DFT results

Within r2SCAN+U, CeIn2GaI6 (R3, rhombohedral) is found to have a valence-band effective DOS at room temperature of 2.4e+19 cm⁻³, a ΔE to next VB (same spin) of 0.17 eV and an energy offset to the valence-band maximum of the other spin channel of 0.01 eV.
Li2SrCoO4 (I-42m, tetragonal) was studied in r2SCAN+U, where its valence-band effective DOS at room temperature equals 2.4e+20 cm⁻³, its ΔE to next VB (same spin) equals 0.00 eV and its energy offset to the valence-band maximum of the other spin channel equals 0.13 eV.